First-principles data

InGaAl2O6 in R3, Pb substituting for Al (site 2 of 2), 1 in 8; PBE (remark: doubtful: it includes the strain energy of another functional's geometry); substitutional energy 6.6 eV